DFT results

## Ga₆P₂As₃Sb in Cm, no. 8, (010) surface plane, 12.0 Å film
HSE06 hybrid DFT results
electron affinity: 3.67 eV

## MgAc₂O₄ (magnesium actinium oxide) in I4/mmm, no. 139, (100) surface plane, 5.9 Å film
DFT (PBEsol) results
electron affinity: 2.03 eV

## CdHgTe₂ (cadmium mercury telluride) in Pnma, no. 62, (001) surface plane, 6.0 Å film
TASK results
electron affinity: 3.56 eV

## Ag₂GeS₂Te in Imm2, no. 44, (010) surface plane, 17.8 Å film
HISS results
electron affinity: 4.39 eV

## Cd₂HgSeTe₂ in Cm, no. 8, (010) surface plane, 9.0 Å film
N12-SX results
electron affinity: 3.74 eV

## CaPtH4 in Immm, (110) surface, 12.0 Å film
HSE06 hybrid DFT results
electron affinity: 3.54 eV

## SrVO₃ (strontium vanadium oxide) in P2₁/m, no. 11, (010) surface plane, 7.9 Å film
HSE06 hybrid DFT results
electron affinity: 1.60 eV

## CsPbCl₂Br in P4/mbm, no. 127, (100) surface plane, 7.7 Å film
r2SCAN+D3(BJ) results
electron affinity: 2.97 eV